{"formula": "Sr3SSe2 (11-20) surface", "sg": "No. 164", "case": "4.3 Å film", "xc": "r²SCAN+D3(BJ)-ATM", "conduction band minimum below the vacuum level [eV]": 1.8}
{"formula": "CdHgZnTe3 (11-20) surface", "sg": "No. 156", "case": "6.7 Å film", "xc": "GGA-PBEsol", "conduction band minimum below the vacuum level [eV]": 3.9}
{"formula": "Cs2MgCl4", "sg": "I4/mmm", "case": "(100) surface, 7.6 Å film", "xc": "GGA-PBEsol", "conduction band minimum below the vacuum level [eV]": 1.6}
{"formula": "Li2PtF6 (100) surface", "sg": "No. 136", "case": "4.6 Å film", "xc": "HISS", "conduction band minimum below the vacuum level [eV]": 6.9}
{"formula": "Ge4Si (100) surface", "sg": "No. 12", "case": "11.5 Å film, hydrogen-capped", "xc": "vdW-DF", "conduction band minimum below the vacuum level [eV]": 3.6}
{"formula": "PdRhSe3 (10-10) surface", "sg": "No. 148", "case": "3.7 Å film", "xc": "optB88-vdW", "conduction band minimum below the vacuum level [eV]": 4.9}
{"formula": "CsScCdCl6 (11-20) surface", "sg": "No. 149", "case": "10.0 Å film", "xc": "DFT-LDA", "conduction band minimum below the vacuum level [eV]": 4.4}
{"formula": "LaLuO3 (0001) surface", "sg": "No. 148", "case": "10.2 Å film", "xc": "HSE", "conduction band minimum below the vacuum level [eV]": 0.7}
{"formula": "BeZn2Te3", "case": "(100) film, about 8 Å thick ({110} on the underlying cubic axes), with O for the outermost Te", "xc": "r²SCAN", "conduction band minimum below the vacuum level [eV]": 4.8}
{"formula": "HfSe2", "case": "substitutional Te on the Se site in a sheet, 1 in 32", "xc": "r²SCAN+D3(BJ)", "conduction band minimum below the vacuum level [eV]": 4.9}
{"formula": "SrRhF6", "sg": "R-3m", "case": "(11-20) surface, 10.8 Å film", "xc": "HISS", "remark": "doubtful: this k-mesh is coarse for a metal", "conduction band minimum below the vacuum level [eV]": 7.8}
{"formula": "Pb7S5Se2 (110) surface", "sg": "No. 2", "case": "8.2 Å film", "xc": "GGA-PBEsol", "conduction band minimum below the vacuum level [eV]": 3.7}
{"formula": "Mg2Cd2S3Te", "sg": "P3m1", "case": "(11-20) surface, 8.4 Å film", "xc": "HSE", "conduction band minimum below the vacuum level [eV]": 3.4}
{"formula": "Cd2SeTe (010) surface", "sg": "No. 8", "case": "6.7 Å film", "xc": "GGA-PBEsol", "conduction band minimum below the vacuum level [eV]": 3.9}
{"formula": "GeBiGaTe4", "sg": "No. 12", "case": "free-standing 2D crystal, 2 layers", "xc": "vdW-DF2", "conduction band minimum below the vacuum level [eV]": 5.3}
{"formula": "InGaSe2", "sg": "No. 25", "case": "free-standing 2D crystal, 2 layers", "xc": "PBEsol+D3(BJ)", "conduction band minimum below the vacuum level [eV]": 4.4}
{"formula": "BaCu2Se2 (001) surface", "sg": "No. 62", "case": "10.6 Å film", "xc": "HSE12s", "conduction band minimum below the vacuum level [eV]": 1.9}
{"formula": "La2O3 (0001) surface", "sg": "No. 167", "case": "10.3 Å film", "xc": "GGA-PBEsol", "conduction band minimum below the vacuum level [eV]": 0.8, "experiment": "La2O3 (P-3m1): electron affinity 1.9 eV"}
{"formula": "Sr2CuGaO3S (100) surface", "sg": "No. 129", "case": "5.8 Å film", "xc": "HSE12", "conduction band minimum below the vacuum level [eV]": 2.6}
{"formula": "In2SnS (110) surface", "sg": "No. 122", "case": "8.8 Å film", "xc": "r²SCAN+D3(BJ)-ATM", "conduction band minimum below the vacuum level [eV]": 3.8}
{"formula": "rutile HfO2 (001) surface", "case": "9.6 Å film", "xc": "HSE06@PBE", "conduction band minimum below the vacuum level [eV]": 1.7, "experiment": "HfO2 (phase not stated): electron affinity 2.5 eV"}
{"formula": "USb2O6", "sg": "C2/m", "case": "sheet, 1 layer", "xc": "r²SCAN+D3(BJ)", "conduction band minimum below the vacuum level [eV]": 4.2}
{"formula": "AgTlS (010) surface", "sg": "No. 62", "case": "8.7 Å film", "xc": "HSE", "conduction band minimum below the vacuum level [eV]": 3.5}
{"formula": "MgAc2O4", "sg": "I4/mmm", "case": "(100) surface, 5.9 Å film", "xc": "GGA-PBEsol", "conduction band minimum below the vacuum level [eV]": 2.0}
{"formula": "In2AlBSb4", "sg": "Cm", "case": "(010) surface, 10.7 Å film", "xc": "HSE", "conduction band minimum below the vacuum level [eV]": 4.1}
{"formula": "CaF2 (311) surface", "sg": "No. 225", "case": "6.5 Å film", "xc": "SG4", "conduction band minimum below the vacuum level [eV]": 1.6}
{"formula": "Fr4RbBr5", "sg": "Immm", "case": "(001) surface, 12.8 Å film", "xc": "optPBE-vdW", "conduction band minimum below the vacuum level [eV]": 2.4}
{"formula": "TiO2", "case": "(001) surface slab, about 7 Å thick", "xc": "HSE", "conduction band minimum below the vacuum level [eV]": 3.5}
{"formula": "Pb2HfRuO6 (100) surface", "sg": "No. 87", "case": "8.5 Å film", "xc": "r²SCAN", "conduction band minimum below the vacuum level [eV]": 4.4}
{"formula": "Tl4InI5", "sg": "Immm", "case": "(010) surface, 6.9 Å film", "xc": "r²SCAN", "conduction band minimum below the vacuum level [eV]": 2.3}
{"formula": "Al2S3", "sg": "C2/m", "case": "(100) surface, 22.3 Å film", "xc": "rev-vdW-DF2", "conduction band minimum below the vacuum level [eV]": 4.6}
{"formula": "TlInSe", "case": "(100) surface slab, about 11 Å thick (on the ordered crystal's own axes)", "xc": "r²SCAN", "conduction band minimum below the vacuum level [eV]": 3.6}